Simulation summary

Within transition-state theory on rev-vdW-DF2//r2SCAN+rVV10, the reaction [C4H9O3P]H* + MoCl5 → [C4H9O3P]MoCl4* + HCl at a full inhibitor layer of butylphosphonic acid (bound by BuPO3H2 + OH* → PC4H10O3* + H2O; 3.4 per nm²), less one molecule per cell, on a-SiO$_{2}$ with a surface OH coverage of 4.1 per nm² (1.45 nm² cell, gas at 10 Pa) (remark: not checked against measurements; a chelated product may be lower; no saddle was found; one patch of a glass that a learned potential made; the products lie above the transition state; the slab has a lower form; with estimated vibrations) is found to have a common logarithm of the net per-site reaction rate in s⁻¹ at 250 °C, competition from other reactions ignored of 2.5, a common logarithm of the net per-site reaction rate in s⁻¹ at 400 °C, competition from other reactions ignored of 3.1 and a common logarithm of the net per-site reaction rate in s⁻¹ at 550 °C, competition from other reactions ignored of 3.0.